When PrScAgZn (space group P4mm) is calculated with GGA-PBEsol, the density of states within about 0.2 eV of the Fermi level is 2.628 states/eV per atom, the mean Fermi velocity is 1.043 10⁵ m/s, the spin polarisation near the Fermi level is 70.72 % and the largest spin moment on one atom is 2.119 μB.

We ran PBE+D3(BJ) on the (11-20) surface of wurtzite InAs (space group P63mc) (8.7 Å film) (remark: doubtful: it includes the strain energy of another functional's geometry) and found that its surface energy is 0.57 J/m2. Experiment gives InAs (F-43m) a surface energy of 0.43 J/m² (single crystal, (110) face, indentation).